Computed values

non-crystalline In-Zn oxide of metal composition In:Zn = 1:1, O atom (bonded to 2 In and 2 Zn; 3.56 Å from the defect) (the lower in coupling of 2 such) at an O vacancy (charge +2; the missing O was bonded to 1 In and 2 Zn; nearest metals Zn at 2.0 Å, Zn at 2.1 Å, In at 2.2 Å, Zn at 3.4 Å and Zn at 3.6 Å) by DFT (r2SCAN) (remark: such values missed their lab check; a learned potential made the glass; the sign means little, as η is near 1) → nuclear quadrupole coupling constant C_Q of ¹⁷O -1.37 MHz, electric-field-gradient (EFG) asymmetry η 0.94
amorphous In-Zn oxide (In:Zn = 2:1), In atom (bonded to 5 O; 2.53 Å from the defect) at an O vacancy with one H 3.8 Å away (charge -1; as H on metal; the missing O was bonded to 3 In and 1 Zn; the metals nearest to the vacant site are Zn at 1.8 Å, In at 1.8 Å, In at 2.2 Å, Zn at 2.9 Å and In at 3.2 Å) by LAK on r2SCAN geometries (remark: such values missed their lab check, which had only other elements; a learned potential made the glass; it may ionize in a larger cell; metals trap two of the electrons, and in HSE06 such forms are almost never as stable as charge +1; the sign means little, as η is near 1) → ¹¹⁵In quadrupole coupling C_Q (eQV_zz/h) 69 MHz
surface-hydroxylated (0001) α-Al$_2$O$_3$ (areal density of bridging OH = 15.3 nm⁻²), C atom (in a molecule with no bond to the surface; bonded to 2 H and 2 C) of intact adsorbed (3-aminopropyl)triethoxysilane, at a coverage of 0.73/nm² by PBEsol ΔSCF on r2SCAN+rVV10 geometries (remark: not checked against measurements) → core-level C 1s binding-energy shift (relative to C bonded to 2 H and 2 C in gaseous APTES) -0.22 eV
zinc-blende Si$_{0.5}$Ge$_{0.5}$ [#216], defect pair of Ga incorporated on the Si sublattice and Ga incorporated on the Si sublattice, spin-1/2 center in the ordered alloy, -1 charge state, symmetry close to C_2v by DD-PBE0 on HSE06 geometries (remark: the cell is far too small for this state) → spin population summed over all Ga atoms 0.09 electrons, spin population summed over all Ge atoms 0.54 electrons, spin population summed over all Si atoms 0.38 electrons
vapor-phase conversion of RuF5 and SiCl4 into RuClF4 and SiCl3F by exchange of ligands by transition-state theory with Eckart tunneling on PW6B95-D3(BJ)//ωB97X-D3(BJ) (remark: not checked against measurements; overstated, as the saddle lies below the reactants) → log10 k at 100 °C (high-pressure limit, k in cm³ molecule⁻¹ s⁻¹) -10.6, log10 k at 200 °C (high-pressure limit, k in cm³ molecule⁻¹ s⁻¹) -11.5, log10 k at 300 °C (high-pressure limit, k in cm³ molecule⁻¹ s⁻¹) -12.1, log10 k at 400 °C (high-pressure limit, k in cm³ molecule⁻¹ s⁻¹) -12.5
TS3 (aqueous Si–O cleavage by OH⁻, Si(OSiH$_3$)F$_2$-OSiH$_3$ cluster model of SiO$_2$), 6 further explicit waters, etchant at 1 mol/L, associative path; at this point: 2 H transfers by ωB97M-V/SMD//B3LYP-D4 → Wiberg bond index (WBI) for the Si-O bond to the departing group 0.49, q$_{IAO}$(central Si) 1.86 e, intrinsic atomic orbital (IAO) charge of the departing oxygen -0.99 e
Au [#225], suspended (111)-oriented film, 0.71 nm in thickness,, 3 atomic planes, ordered array of 6.8 Cl adatoms per nm² on the upper surface, at 300 K, current flow in the [10-1] direction by PBEsol on rescaled r2SCAN geometries (remark: not checked against measurements; the adsorbed atoms are so close that they probably repel and overlap) → ballistic conductance per width G/W at -0.2 eV relative to the Fermi level 5.99 G₀/nm, ballistic conductance per width G/W at -0.1 eV relative to the Fermi level 6.34 G₀/nm, ballistic conductance per width G/W at +0.1 eV relative to the Fermi level 5.76 G₀/nm, ballistic conductance per width G/W at +0.2 eV relative to the Fermi level 5.67 G₀/nm
Ru(0001), with a quarter layer of O in hcp hollows (2×2), band of the symmetric Ti-O stretch of O bonded to three Ru and Ti (mixed with the Ru-O stretch of O bonded to three Ru and Ti; one mode per cell) at the reacting site after the step TiCl4 → TiCl3* + Cl*, 1.0 nm² cell by DFT-PBEsol (remark: the product may have lower forms) → average length of the stretching bonds 1.854 Å
monoclinic HfO$_2$, defect pair of Sc incorporated on the Hf sublattice and Lu incorporated on the Hf sublattice, charge -1, spin 1/2, about C1 symmetry, nucleus: O with 3 Hf at 2.04 to 2.19 Å, 2.71 Å from the atom with the most spin by r2SCAN on HSE06 geometries (remark: this charge is never the stable one; the sign means little, as η is near 1) → C$_Q$(¹⁷O) -1.63 MHz
CH3CH2I adsorbed on Ir(111) precovered with 2.9 CH2CHCH2 per nm², 1.03 nm² cell by rev-vdW-DF2 → minimum adsorbate–surface I–Ir distance 2.68 Å, internal C-H bond length of the adsorbate 1.10 Å, internal C-C bond length of the adsorbate 1.51 Å, internal C-I bond length of the adsorbate 2.21 Å
non-crystalline In-Zn oxide of metal composition In:Zn = 1:2, O atom (bonded to 2 In and 2 Zn; 3.35 Å from the defect) at an O vacancy (charge 0; the missing O was bonded to 2 In and 2 Zn; nearest metals In at 1.5 Å, Zn at 1.9 Å, Zn at 2.4 Å, In at 2.5 Å and Zn at 2.9 Å) by DFT (r2SCAN) (remark: not checked against measurements; a learned potential made the glass; includes a lasting rearrangement of the glass; with the core hole its sign may differ) → ΔE$_B$(O 1s, initial state) with respect to the pristine-film O average 0.10 eV, O 1s binding energy shift in the initial-state approximation, relative to the same atom without the defect 0.14 eV
amorphous InGaZnO$_4$ with a surface OH density of 6.9 nm⁻², band of the Ga-O stretch of O bonded to Ga and Ti (mixed with the Ti-O stretch of OH bonded to Ga and Ti; Ti-Cl stretch of Cl bonded to Ti; one mode per cell) at the reacting site after the step O-H* + TiCl4 → O-TiCl3* + HCl, cell covering 1.2 square nanometres by DFT-PBEsol (remark: not checked against measurements; one small patch, and a learned potential made the glass; the product may have lower forms) → IR intensity per cell with the field normal to the surface 3.3 km/mol
non-crystalline In-Ga oxide of metal composition In:Ga = 1:1, Ga atom (bonded to 5 O; 2.59 Å from the defect) at interstitial H (charge -1; as a hydroxyl; nearest metals Ga at 2.4 Å, Ga at 2.6 Å, Ga at 2.6 Å, In at 2.7 Å and In at 3.4 Å) by DFT (r2SCAN) (remark: not checked against measurements; a learned potential made the glass; metals trap two of the electrons, and in HSE06 such forms are almost never as stable as charge +1; without the cell's charged background, about 0.2 eV higher per unit of positive charge; with the core hole its sign may differ) → ΔE$_B$(Ga 1s, initial state) with respect to the pristine-film Ga average 0.02 eV, Ga 1s binding energy shift in the initial-state approximation, relative to the same atom without the defect -0.09 eV
amorphous In-Zn oxide (In:Zn = 5:1), O atom (neighbours Zn at 2.00 Å (which has 5 O), In at 2.09 Å (6 O), In at 2.12 Å (6 O); 2.66 Å from the defect) at an O vacancy (charge +2; the missing O was bonded to 4 In; nearest metals In at 2.0 Å, In at 2.5 Å, In at 2.9 Å, In at 3.0 Å and Zn at 3.2 Å) by LAK on r2SCAN geometries (remark: such values missed their lab check; a learned potential made the glass; includes a lasting rearrangement of the glass) → nuclear quadrupole coupling constant C_Q of ¹⁷O -2.05 MHz, electric-field-gradient (EFG) asymmetry η 0.73
C diffusion along the coincidence interface of Mo(110) with Si-terminated 3C-SiC(111), matched at 6:5 surface cells, rotated by 19.5°, SiC strained by 2.3% and 0.2% by DFT-PBEsol (remark: the same calculation in r2SCAN missed its lab check; an idealized interface) → segregation energy referenced to the solute's lowest-energy site in bulk Mo (negative values favor segregation) -1.55 eV
Ge, S–vacancy pair, at the measured lattice, charge +1, spin 1/2, about Cs symmetry, nucleus: Ge with 4 Ge at 2.44 to 2.47 Å, 4.19 Å from the atom with the most spin, mean of 2 alike by DD-PBE0 on HSE06 geometries (remark: probably depends on the cell's size; sensitive to the k-mesh) → local spin population from Voronoi analysis 0.035 electrons
the aqueous cleavage of the Si-N bond of Si(NH2)3-NH2 (a cluster model of silicon nitride) by OH⁻, 6 further explicit waters, etchant at 1 mol/L, associative path by ωB97M-V/SMD//B3LYP-D4 (remark: this method missed its lab check) → E$_{elec}$ of the Si–N cleavage/H-transfer transition state TS3 relative to the sum of the isolated reactant energies -62.3 kJ mol⁻¹, product complex (PC) electronic energy relative to infinitely separated reactants -103.8 kJ mol⁻¹
Cl-terminated Si(100)-(2×1), one Cl per dimer atom, etch step (*Si)2(*SiCl)SiCl + Br(g) → Si-Br-Si, with the radical bridging the two atoms whose bond has parted (Br• breaking the Si-Si dimer bond), simulation cell with a 1.18 nm² cross-section parallel to the surface by r2SCAN+rVV10 (remark: other bonds change too; the saddle covers only part of the step) → zero-point correction to the activation barrier from the adsorbed state -0.01 eV
silicon-rich hydrogenated amorphous silicon nitride (SiN:H) with 13% H (modelled as Si52N56H16), reaction Si-H + H2 → Si-H + H2 of one molecule with one Si-H bond, at one 1.49 Å bond picked as typical, with the attacked Si bonded to 1 H, 1 N and 2 Si, and the leaving H to 1 Si, at the transition state by r2SCAN+rVV10 (remark: the glass is a bond-switching model; other bonds change too) → net Bader charge of the silicon atom under attack 1.52 e, atoms-in-molecules (AIM) net charge of the leaving hydrogen -0.38 e, Bader charge q of the attacking H from the incoming molecule -0.50 e, Bader charge on the transferred H atom 0.08 e
non-crystalline In-Zn oxide of metal composition In:Zn = 1:5, Zn atom (bonded to 4 O; 3.14 Å from the defect) at an O vacancy holding two H (charge +2; as one H on metal and a hydroxyl; the missing O was bonded to 4 Zn; nearest metals Zn at 1.9 Å, Zn at 2.0 Å, Zn at 2.2 Å, Zn at 2.4 Å and Zn at 2.7 Å) by DFT (r2SCAN) (remark: such values missed their lab check; a learned potential made the glass) → nuclear quadrupole coupling constant C_Q of ⁶⁷Zn 22.2 MHz, electric-field-gradient (EFG) asymmetry η 0.67
bare CoO(100), reaction Co(acnac)* + Hacnac(g) → Co(acnac)2* + H* (on O) (acnac = 4-iminopent-2-en-2-olate) at a top Co atom (originally bonded to 5 O), 1.42 nm² cell by RPBE//r2SCAN+rVV10 (remark: not checked against measurements; another spin state is close in energy) → reaction energy of the ligand's uptake -0.14 eV
WO$_3$ in the amorphous state, reaction W-O + NH3 → W-NH2 + H-O of one molecule with one W-O bond, for one 1.94 Å W–O bond chosen for its low-energy transition state, attacked W coordinated by 5 O, leaving O by 2 W, W–O–W angle 105° by rev-vdW-DF2 on r2SCAN+rVV10 geometries (remark: barely checked against measurements; a learned potential made the glass; other bonds change too; its cells are open ones, with large voids; probably about 0.2 eV too low, to judge by coupled cluster on molecules; the search is unsure in glasses with a metal; counted from a lower form of the glass) → E$_{TS}$ (vs. free gas + empty glass) -0.59 eV
4H-SiC, defect pair of F incorporated on the C sublattice and antisite C on the Si sublattice, occupying the hexagonal Si and quasi-cubic (k) C sites, and after gaining an electron the hexagonal C and hexagonal Si sites, net magnetization 1 μB in charge state -2 and 0 μB in charge state -3, metastable in charge state -3 by DFT (r2SCAN) (remark: one charge is never the lowest (negative U); one charge would lose its carrier to a band; such values missed their lab check) → reorganization energy in charge state -2, from the optimized geometry of charge state -3 0.32 eV, Huang–Rhys factor S for relaxation in charge state -2 from the geometry of charge state -3 7.0, ħΩ (charge -2, -2/-3 configuration coordinate) 38 meV, reorganization energy in charge state -3, from the optimized geometry of charge state -2 0.41 eV, Huang–Rhys factor S for relaxation in charge state -3 from the geometry of charge state -2 9.3, ħΩ (charge -3, -2/-3 configuration coordinate) 37 meV
vacancy-compensated layered hexagonal AlN (buckling fixed at zero, 18.8 cation% Mg, 6.25% of N sites vacant), zero stress, one Al$_{39}$Mg$_9$N$_{45}$ special quasirandom structure (SQS) by DFT (LDA) (remark: not checked against measurements) → a lattice parameter 3.337 Å, lattice parameter c 4.135 Å